First-principles data

When the (11-20) surface of MgLaPd4In2 [R-3m] (11.3 Å film) is calculated with r²SCAN, the WF is 3.94 eV.